Calculated properties

Q: What does HSE06 hybrid DFT give for orthorhombic Sb5O7I (space group Pnn2)?
A: The formation energy is -1.19 eV per atom.

Q: What does r2SCAN meta-GGA give for L21 Cu2ZrIn?
A: The formation energy is -0.28 eV per atom.

Q: What does r2SCAN meta-GGA give for orthorhombic Sr5Rh14B10 (space group Fmmm)?
A: The formation energy is -0.63 eV per atom.

Q: What does r2SCAN+rVV10 give for hexagonal Y2CuGe3 (space group P6/mmm)?
A: The formation energy is -0.74 eV per atom.

Task: estimate the r2SCAN+U+rVV10 result for Cr3O8 (space group C2/m).
Answer: formation energy -1.61 eV per atom

Q: What does HSEsol give for orthorhombic InAsO3 (space group Pnma)?
A: The formation energy is -1.44 eV per atom.

Task: estimate the r2SCAN meta-GGA result for Ga2TcCl6 (space group Fm-3m).
Answer: formation energy -0.91 eV per atom

Q: What does HSE06 hybrid DFT give for tetragonal CuBe2GaTe4 (space group I-4)?
A: The formation energy is -0.45 eV per atom.

Q: What does r2SCANh give for Li2CdTiO4 (space group P2/c)?
A: The formation energy is -2.42 eV per atom.

Task: estimate the r2SCAN+rVV10 result for rock-salt lanthanum monotelluride.
Answer: formation energy -1.84 eV per atom
Measurements on it find a formation enthalpy of -279.2 kJ/mol (298 K, Knudsen effusion mass spectrometry).

Q: What does r2SCAN+rVV10 give for monoclinic gold(III) phosphate (space group C2/c)?
A: The formation energy is -1.45 eV per atom.

Q: What does r2SCAN meta-GGA give for orthorhombic CaRhAl (space group Pbcm)?
A: The formation energy is -0.72 eV per atom.

Task: estimate the r2SCAN+rVV10 result for monoclinic Ga2GeO5 (space group P21/c).
Answer: formation energy -2.02 eV per atom

Task: estimate the r2SCAN+U result for triclinic CuSnF6 (space group P-1).
Answer: formation energy -2.39 eV per atom

Q: What does r2SCAN meta-GGA give for monoclinic RaZr2O5 (space group C2/m)?
A: The formation energy is -3.53 eV per atom.

Q: What does r2SCAN meta-GGA give for trigonal YSc2S3 (space group P-3m1)?
A: The formation energy is -2.15 eV per atom.